Computed values

r2SCAN meta-GGA predicts that Zr7TaPd16Ga8 [Fm-3m] has a density of 9.76 g/cm³, an energy above competing phases of 67 meV/atom, a cohesive energy of 4.95 eV/atom and a states at Fermi level of 0.64 per eV per atom.
r²SCAN+rVV10 gives Ge3TeSe2 [C2/m, No. 12] a magnetic moment of 0.00 μB per atom.
r²SCAN+rVV10 predicts that intermetallic La4Mg3Ni2 [P2/m, No. 10] has a calculated band gap of 0.00 eV.
r2SCAN meta-GGA gives the (1 1 -1) Nd2Ta2O7Cl2 surface [C2/m, No. 12] a surface energy of 0.91 J/m².
PBEsol+U+V (U and V by linear response) gives Sr2Pr2NiCrO8 [Amm2, No. 38] (element: Cr) (remark: 4f moments left out) a largest moment of an atom by PBEsol+U+V of 1.77 μB.
r²SCAN+rVV10 predicts that the (101) surface of defect chalcopyrite HgAl2Se4 [I-4] (remark: may be polar) has a surface energy of 0.56 J/m².
DFT (PBEsol) predicts that yttrium zirconium antimonide (Y3Zr2Sb3) [P63/mcm, No. 193] has a formation energy of -0.99 eV per atom.
r2SCAN meta-GGA predicts that sodium iridium oxide (Na4IrO4) [I4/m, No. 87] has a bulk modulus of 53 GPa.
r2SCAN meta-GGA gives the (1 1 0) intermetallic ZrPd4Au4 surface [I4/mmm, No. 139] (remark: on (110), next to Au and Pd) a barrier to splitting adsorbed H2S in r2SCAN of 0.41 eV and a transition-state energy for splitting H2S in r2SCAN of -0.046 eV.
r²SCAN+U+rVV10 gives β-PbO2 [P42/mnm] a density of 9.49 g/cm³ and a states at Fermi level of 0.042 per eV per atom. Measurements on it find a density of 9.37 g/cm³ (298 K).
r²SCAN+U+rVV10 gives the (13-2) surface of Hf2WO6 [C2/m] a surface energy of 1.36 J/m².
r²SCAN+U gives Sr15Cu8Ir8SbO48 [P1, No. 1] a bulk modulus of 133 GPa.
r2SCAN meta-GGA predicts that the (3 1 1) NaCl-type ZnS surface has an ionization energy of 5.79 eV. In experiments on ZnS (phase not stated), the ionisation energy is 7.5 eV.
r²SCANh gives Zn31SnO16S16 [C2, No. 5] a formation energy of -1.25 eV per atom.
RPA, on RPBE's structures predicts that the (0001) surface of PrMg2Ni7Al2 [R-3m] (sites: 2) has an adsorption energy of CO in the RPA of -1.56 eV.
r²SCAN, of the electrons alone, at long wavelengths predicts that cesium magnesium chloride (Cs3Mg2Cl7) [I4/mmm, No. 139] has a refractive index of 1.652 and a birefringence of 0.011.
r2SCAN meta-GGA predicts that the (217) surface of Ta3Mo4 [I4/mmm] has a surface energy of 3.25 J/m².
r2SCAN meta-GGA predicts that strontium tin molybdenum oxide (Sr4Sn11MoO16) [P1, No. 1] has a shear modulus of 18 GPa and a Young's modulus of 46 GPa.
r2SCAN meta-GGA gives NaSr2Ta3O9 [P-3m1] a formation energy of -3.07 eV per atom.
r2SCAN meta-GGA gives intermetallic NbMo2Tc [Pmmm, No. 47] (nonmagnetic calculation) a density of 10.05 g/cm³, a cohesive energy of 6.13 eV/atom and a states at Fermi level of 0.405 per eV per atom.
r2SCAN meta-GGA gives the (001) surface of La2TiPd9 [P4/mmm] an adsorption energy of OH by r2SCAN of -1.39 eV.
RPBE gives the (1 1 1) L12 TaCo3 surface [Pm-3m, No. 221] an adsorption energy of H by RPBE of -0.77 eV, an adsorption energy of N by RPBE of -1.30 eV and an adsorption energy of H less that of N by RPBE of 0.536 eV.
r²SCAN+rVV10 gives the (1 0 -1) Y6GaSe4S surface [C2/m, No. 12] a work function of 2.87 eV.
r²SCAN+rVV10 gives Ag2CdSiTeSe3 [P1] a formation energy of -0.35 eV per atom.
r2SCAN meta-GGA predicts that Ti4Rh3 [I4/mmm] has a bulk modulus of 187 GPa.
r²SCAN+rVV10 gives neodymium copper telluride (Nd5CuTe4) [I4/m, No. 87] a volume of 30.6 Å³ per atom.
r2SCAN meta-GGA predicts that V20Si4C7As [Cmm2, No. 35] has a volume of 11.0 Å³ per atom.
r²SCAN+rVV10 predicts that double perovskite Sr2ErMoO6 has a volume of 13.6 Å³ per atom.
r²SCAN+U gives Sr3Ca4PbCo4(PO4)8 [P1] a volume of 12.7 Å³ per atom.
r2SCAN meta-GGA predicts that titanium rhodium silicide (TiRhSi) [Pnma, No. 62] has a magnetic moment of 0.00 μB per atom.
r2SCAN meta-GGA gives Zr16BC15 [Im-3m, No. 229] (nonmagnetic calculation) a volume of 13.2 Å³ per atom.
r2SCAN meta-GGA predicts that Sb2Te2S [R-3m, No. 166] has an electronic permittivity by r2SCAN of 24.42.